Computed values

At the LDA level, α-In2Se3-like monolayer Ga2Se3 (at -2% biaxial strain, in a form with sixfold metals and the middle anion moved along a lattice vector, on the polar form's lattice) (remark: not checked against measurements; the gap closes away from the polar form, so it's sensitive to the k-mesh) shows an energy measured from that of the polar configuration of 80.61 meV per 5-atom cell.
At the r²SCAN+rVV10//rev-vdW-DF2 level, CH2C(O)O adsorbed on Pt(111) (remark: the same calculation in rev-vdW-DF2 missed its lab check) shows an E_form (ref. CH4(g), H2O(g), H2(g)) of 3.05 eV.
At the r²SCAN on HSE06 geometries level, a defect pair of O replacing C and O replacing C in 4H-silicon carbide (4H polytype, charge +1, spin 1/2, on the hexagonal site of C and the hexagonal site of C, about C1 symmetry, nucleus: Si with 1 O at 1.68 Å, 2 C at 1.87 to 1.88 Å and 1 Si at 2.36 Å, 3.06 Å from the atom with the most spin) (remark: this charge is never the stable one; the isotropic part lacks core polarization) shows a ²⁹Si isotropic hyperfine coupling constant of -58.8 MHz and a ²⁹Si anisotropic HFCC A_aniso (A∥ = A_iso + 2A_aniso) of -10.3 MHz.
At the HSE06 ΔSCF level, an N atom (bonded to 1 H at 1.00 Å and 3 Ga at 1.95 Å; bonded to the added H; 6.4 Å into the GaN from the interface at the N face (000-1) of GaN) at interstitial H (charge +1; 5.4 Å into the GaN from the interface at the N face (000-1) of GaN) in a stack of commensurately strained Al0.25Ga0.75N on (0001) GaN (remark: atoms' shifts narrowly missed their lab check; one small model of the interface; the alloy is an ordered stand-in) shows a N 1s core-level shift (CLS) from the mean binding energy inside the GaN in the absence of the defect of 1.26 eV.
At the RPBE level, W on Al's site paired with one Al vacancy in Al5W (P6322) (remark: the same calculation in r2SCAN missed its lab check on diffusion in compounds; a lower path may exist) shows a migration barrier in the basal plane of 1.78 eV, an Ea for diffusion in the a–b plane, formation energy included, stoichiometric material at 300 °C of 4.48 eV, a diffusion barrier within the basal plane with the lowest metastable state along the pathway as the energy zero of 1.31 eV, a migration energy Em (∥ c) of 2.12 eV, a defect formation energy plus migration barrier along the c axis, stoichiometric crystal at 300 °C of 4.83 eV and a diffusion barrier along [001] with the lowest metastable state along the pathway as the energy zero of 1.69 eV.
According to PBEsol, Hf0.5Zr0.5O2:Al,P (9.38 and 9.38 cat%, respectively) in the monoclinic P21/c phase (zero pressure, one Hf13Zr13Al3P3O64 SQS) (remark: not checked against measurements) has a smallest pseudocubic lattice constant of 5.052 Å, a second-longest pseudocubic lattice parameter of 5.143 Å and a largest pseudocubic lattice parameter of 5.325 Å.
According to r2SCAN, Mn impurity at the Sigma 11 (113) symmetric tilt boundary about [1-10] in fcc Ir (solute concentration at the boundary of 1 atom/0.86 nm²) (remark: not checked against measurements) has an E(solute at its most stable site on either fracture surface) − E(solute on a substitutional site in bulk Ir) of -0.57 eV.
At the ωB97X-D3(BJ) level, the transition state of the gas-phase ligand exchange Co(acac)2 + BH3 → CoH(acac) + BH2OC(CH3)(CHC(CH3)(O)) (quartet path, step 1 of 2; acac: acetylacetonate) shows an absolute frequency of the imaginary mode of 116 1/cm, a length of the additional Co-B bond between the two reactants of 2.61 Å, a Mayer bond order for the additional inter-reactant Co-B bond of 0.14, a total Hirshfeld charge of the reactant 1 fragment of 0.29 e and a sum of atomic spin populations over the first reactant of 2.95.